{"compound": "monoclinic PtIn3Ga", "space_group": "No. 12", "method": "r²SCAN", "nearest neighbours (Pt–Ga) [Å]": 2.50, "nearest neighbours (Pt–In) [Å]": 2.75}